[HSE12] As4Te3 (R-3m, rhombohedral): calculated energy gap = 0.00 eV
[hybrid DFT (HSE06)] Y2NiZnO6 (R-3), on the lattice of Y2PdZnO6: calculated E_g^dir = 2.815 eV, hole effective mass (harmonic mean over directions) = 1.506 m0
[MS-PBEl] SbGaO3 (Pnma, orthorhombic): calculated energy gap = 2.22 eV
[OFR2] TaSi2 (Cmcm, orthorhombic): calculated energy gap = 0.00 eV [measured: TaSi2 (P6222): band gap = 0 eV (a metal, no gap)]